Task: estimate the DFT-r2SCAN result for YRhGe2 (Immm).
Answer: B0 122 GPa

Q: What does DFT-r2SCAN give for Li3GaSiO5 (Pna21, No. 33)?
A: The volume per atom is 10.1 Å3/atom.

Q: What does DFT-HSE06 give for Cs2Pd3S4 (Fmmm)?
A: The computed smallest valence-to-conduction band separation at the same k-point is 2.53 eV and the computed band gap with SOC is 2.39 eV.

Q: What does r²SCAN+rVV10 give for BiRuTe (P21/c) (elements: metals)?
A: The E_form of the lowest-energy stoichiometric antisite pair is -0.02 eV.

Task: estimate the r²SCAN0 result for Bi8CuAl7(BO3)16 (P1, No. 1).
Answer: computed Eg 3.40 eV

Task: estimate the RPA on RPBE's orbitals, for r²SCAN's lowest face result for Sc3ZnO (Pm-3m).
Answer: RPA surface energy 1.45 J/m²

Task: estimate the r²SCAN+rVV10 result for a neutral Ga vacancy in Ga2GeSe (I-42d) (Ga-rich).
Answer: ΔEf 2.14 eV

Q: What does DFT-r2SCAN give for Ti3Ga2C2 (R-3m, No. 166)?
A: The volume per atom is 13.3 Å3/atom.

Task: estimate the RPBE result for Pd5TlAs (P4/mmm, No. 123).
Answer: RPBE adsorption energy of S -0.782 eV and ΔE_H* − ΔE_S* (RPBE) 0.32 eV

Q: What does DFT-r2SCAN give for the (100) LaGa6 surface (P4/nbm, No. 125)?
A: The E_surf is 0.75 J/m².

Task: estimate the r²SCAN0 result for Y8OsSi7O28 (Cm).
Answer: volume per atom 13.1 Å3/atom

Task: estimate the HSEsol result for PbCd16Zn15Se32 (I-4m2, No. 119).
Answer: computed Eg 1.31 eV

Q: What does r²SCAN, against HSE06's band edges give for Ba on Si's site in BaSi4O9 (P321)?
A: The trap depth of the deepest defect level, relative to the nearest band edge is 2.21 eV.

Task: estimate the DFT-r2SCAN result for the (100) Ag2GeSeS2 surface (Cmc21, No. 36).
Answer: E_surf 0.19 J/m²

Task: estimate the DFT-r2SCAN result for the (111) Nb3Al3C surface (Fd-3m, No. 227).
Answer: r²SCAN adsorption energy of OH -1.87 eV, DFT-r2SCAN adsorption energy of atomic chlorine -2.65 eV and atomic chlorine adsorption energy minus OH adsorption energy from the r²SCAN meta-GGA -0.777 eV

Task: estimate the r²SCAN+rVV10 result for the (010) TaNbS4 surface (Pm, No. 6).
Answer: E_surf 1.35 J/m²